DFT results

Na3La2PaSe6 (space group C2/m); r2SCAN+rVV10; Se 4p PDOS per atom integrated over occupied states: 4.7; selenium 4p band centre (filled states only, Fermi level at zero): -3.86 eV
K2PbCu(NO2)6 (space group Fmmm); r2SCAN+U; Cu 3d PDOS per atom integrated over occupied states: 9.3; band center ε_3d − E_VBM of occupied Cu states: -4.12 eV; N 2p PDOS per atom integrated over occupied states: 2.5; band center ε_2p − E_VBM of occupied N states: -7.80 eV; O 2p PDOS per atom integrated over occupied states: 4.3; band center ε_2p − E_VBM of occupied O states: -4.89 eV